DFT results

Crystal, Symmetry, Functional, Result
ScMg2Cl6, "P-1, triclinic", r²SCAN+rVV10, effective mass of holes within the layers 6.9 m_0; hole density-of-states effective mass 5.2 m_0; valence band effective density of states N_v at 300 K 3e+20 cm^-3; ΔE to next VB (same spin) 0.45 eV
CoH2Br2, C2/m, r²SCAN+U+rVV10, effective mass of holes within the layers 1.6 m_0; hole density-of-states effective mass 5.1 m_0; valence band effective density of states N_v at 300 K 2.9e+20 cm^-3; ΔE to next VB (same spin) 0.00 eV; energy offset to the valence-band maximum of the other spin channel 0.51 eV